Simulation summary

PET-OMAD-S (machine-learned potential) predicts that a (110)-oriented Pd8AgGa2 surface [C2/m] (t_film = 3.8 Å) has a surface energy per unit area of 1.67 J m⁻².
r2SCAN meta-GGA gives a (10-10)-oriented surface of CsMgI3 (cesium magnesium iodide) [P63/mmc] (t_film = 21.1 Å) a surface energy per unit area of 0.08 J m⁻².
r²SCAN+SOC predicts that a (010)-oriented Hf3Ti2TaN6 surface [C2/m] (t_film = 14.0 Å) (remark: doubtful: it includes the strain energy of another functional's geometry) has a surface energy per unit area of 2.70 J m⁻².
DFT (PBEsol) predicts that a (0001)-oriented Fe2Co3 surface [R-3m] (t_film = 4.0 Å) has a surface energy per unit area of 3.00 J m⁻².
HSE06 hybrid DFT gives a (0001)-oriented AgCu8 surface [R-3] (t_film = 12.5 Å) (remark: doubtful: it includes the strain energy of another functional's geometry) a surface energy per unit area of 1.38 J m⁻².
r²SCAN+SOC gives a (100)-oriented LaAuGaAl2 surface [Imm2] (t_film = 4.3 Å) a surface energy per unit area of 1.24 J m⁻².
DFT (PBEsol) predicts that a (110)-oriented Y2Sc2AlN5 surface [C2/m] (t_film = 12.1 Å) has a surface energy per unit area of 2.22 J m⁻².
PET-OMat-S (machine-learned potential) predicts that a (010)-oriented BaRu2Ge2 surface [Fddd] (t_film = 13.1 Å) has a surface energy per unit area of 1.27 J m⁻².
r²SCAN+SOC gives a (100)-oriented CsCuS surface [Cmcm] (t_film = 7.9 Å) (remark: doubtful: it includes the strain energy of another functional's geometry) a surface energy per unit area of 0.33 J m⁻².
PET-MAD-S 1.6 (machine-learned potential) gives a (0001)-oriented Mg2PdAl surface [P63/mmc] (t_film = 17.2 Å) a surface energy per unit area of 0.92 J m⁻².
DFT-LDA gives a (11-20)-oriented ZrTiB4 surface [P6/mmm] (t_film = 6.2 Å) (remark: doubtful: it includes the strain energy of another functional's geometry) a surface energy per unit area of 4.20 J m⁻².
r²SCAN+rVV10 predicts that a (010)-oriented Ti4Fe2As3 surface [Amm2] (t_film = 16.6 Å) (remark: doubtful: it includes the strain energy of another functional's geometry) has a surface energy per unit area of 1.97 J m⁻².
r2SCAN meta-GGA predicts that a (10-10)-oriented Y6MnSn2 surface [P-62m] (t_film = 14.0 Å) has a surface energy per unit area of 1.09 J m⁻².
MS0 gives the (100) surface of Si2C [I-4m2] (4.9 Å film) (remark: doubtful: it includes the strain energy of another functional's geometry) a surface energy per unit area of 1.99 J m⁻².
DFT-LDA predicts that a (11-20)-oriented RuAgCu2 surface [P3m1] (t_film = 8.0 Å) (remark: doubtful: it includes the strain energy of another functional's geometry) has a surface energy per unit area of 2.09 J m⁻².
TM predicts that the (11-20) surface of IrB3 [P63/mmc] (4.4 Å film) (remark: doubtful: it includes the strain energy of another functional's geometry) has a surface energy per unit area of 2.47 J m⁻².
r2SCAN meta-GGA predicts that a (110)-oriented ScPt2In surface [P4/mmm] (t_film = 12.1 Å) has a surface energy per unit area of 0.94 J m⁻².
DFT-LDA predicts that a (10-10)-oriented MoNi5 surface [P-62m] (t_film = 3.8 Å) (remark: doubtful: it includes the strain energy of another functional's geometry) has a surface energy per unit area of 3.22 J m⁻².
PBEsol+D3(BJ) gives a (11-20)-oriented CsKCd2Sb2 surface [P-3m1] (t_film = 7.2 Å) (remark: doubtful: it includes the strain energy of another functional's geometry) a surface energy per unit area of 0.57 J m⁻².
HSE06 hybrid DFT predicts that a (101)-oriented Pd4Te surface [P-421c] (t_film = 7.9 Å) (remark: doubtful: it includes the strain energy of another functional's geometry) has a surface energy per unit area of 1.09 J m⁻².
r2SCAN meta-GGA gives the (10-10) surface of Mg3Y2Cu [P63/mmc] (15.2 Å film) a surface energy per unit area of 0.96 J m⁻².
PET-OMat-S (machine-learned potential) predicts that the (010) surface of Co4PdNi [Amm2] (6.4 Å film) has a surface energy per unit area of 2.17 J m⁻².
r2SCAN meta-GGA gives a (11-20)-oriented Co2PdNi surface [P-6m2] (t_film = 5.1 Å) a surface energy per unit area of 1.96 J m⁻².
PET-OMat-S (machine-learned potential) gives a (100)-oriented LaPt surface [Cmcm] (t_film = 7.9 Å) a surface energy per unit area of 0.87 J m⁻².